Computed values

orthorhombic potassium rhenium oxide (KReO3) (Cmmm) / DFT-r2SCAN / E_form -1.9 eV atom⁻¹
rhombohedral thallium zinc scandium selenide (TlZnScSe3) (R3m) / DFT-r2SCAN / average volume per atom 25 Å³ per atom
tetragonal intermetallic Sc5Zr2Ta3Os10 (I4/mmm), (1 0 0) surface plane / DFT-r2SCAN / vacuum work function 4.4 eV
monoclinic lithium beryllium oxide (Li2BeO2) (P21/c) / DFT-r2SCAN / B_0 84 GPa
cubic Cs (Im-3m), (1 1 0) surface plane / r2SCAN+rVV10 / surface energy 0.1 J m-2
orthorhombic IrSbP (Pbca) / DFT-HSE06 / theoretical E_g (direct) 1.35 eV / theoretical band gap with SOC 1.30 eV
K2LiMgMnO4 (Fddd) / r2SCAN+U / largest site-resolved magnetic moment 3.23 Bohr magnetons / net magnetization 0.00 T / magnetic energy difference ΔE = E_other − E_FM (lowest-energy other order) -6 meV per magnetic atom
RbPb2I4Br (I4/mcm) / vdW-DF3-opt2 / net magnetization 0.0 μB per atom
In3AlAs4 (P-43m) / DFT-HSE06 / theoretical energy gap 1.0 eV
orthorhombic Sr2PdHO2 (Immm) / r2SCAN+rVV10 / average volume per atom 14 Å³ per atom
trigonal lead titanium iodide (PbTiI6) (P-3m1) / DFT-r2SCAN / shear modulus of elasticity 2 GPa / Young modulus 6 GPa
tetragonal Na2ZnSiSe3S (P-4m2) / r2SCAN+rVV10 / net magnetization 0.0 μB per atom
orthorhombic NbO2Br (Pnma) / r2SCAN+rVV10 / shear modulus of elasticity 31 GPa / Young modulus 76 GPa
orthorhombic thallium tantalum oxide (Tl2Ta2O7) (Imma) / DFT-r2SCAN / E_form -2.3 eV atom⁻¹
cubic intermetallic La3Tl (Pm-3n) / DFT (LDA) / crystallographic density D_x 8.47 g cm⁻³ / ΔE vs. competing phases 92 meV/atom / Fermi-level density of states 1.92 per eV per atom
rhombohedral zinc nickel manganese oxide (ZnNiMn3O8) (R-3m) / r2SCAN+U / theoretical E_g (direct) 2.24 eV
triclinic indium selenide (InSe3) (P1) / HSE06 with spin-orbit coupling / theoretical energy gap 1.4 eV
trigonal rhodium copper hydride (Rh3CuH) (P-3m1) / DFT-r2SCAN (remark: the magnetic order is undecided) / net magnetization 0.1 μB per atom
triclinic La7Gd9Si8O40 (P1) / DFT-r2SCAN (remark: the magnetic order is undecided) / largest site-resolved magnetic moment 6.88 Bohr magnetons / net magnetization 0.09 T / magnetic energy difference ΔE = E_other − E_FM (lowest-energy other order) -3 meV per magnetic atom
orthorhombic Zn2AsI (Pna21) / r2SCAN+rVV10 / E_form -0.4 eV atom⁻¹
Mg3ZnO4 (I4/mmm), (100) surface / r2SCAN+rVV10 / surface energy 1.2 J m-2
triclinic Ni2RuRe3O11F (P-1) / DFT-r2SCAN / crystallographic density D_x 8.63 g cm⁻³ / ΔE vs. competing phases 66 meV/atom / energy of cohesion 5.46 eV atom⁻¹ / Fermi-level density of states 0.19 per eV per atom
Ba12SrO6(O2)7 (I4/mmm) / DFT-HSE06 / theoretical energy gap 2.9 eV
Sc6Zr14CdB38Bi (P3m1) / DFT-r2SCAN / net magnetization 0.0 μB per atom